[RPBE] orthorhombic Al₃P₂As (100) surface (Pmn2₁), 5.9 Å film: ionization energy = 5.42 eV
[r2SCAN] tetragonal Li₃Cl₂I (110) surface (I4/mmm), 11.0 Å film: calculated smallest direct gap = 5.729 eV
[PBE] orthorhombic CrCTe (100) surface (Pmn2₁), 8.5 Å film: work function = 4.46 eV
[LDA] HfSn₃Te₆S₂, freestanding sheet (remark: doubtful): work function = 5.59 eV